| formula | symmetry | system | theory | remark | result |
|---|---|---|---|---|---|
| Rh4CaP3 | #123 | Fe at the Rh position (FeRh), substitution level 1/16 | GGA-PBEsol | - | D(E) averaged from about 0.4 eV below to about 0.4 eV above EF 0.354 states/eV per atom |
| V5MnFe4 | P4/mmm | - | r²SCAN | doubtful | net magnetization 0.34 Bohr magnetons per atom |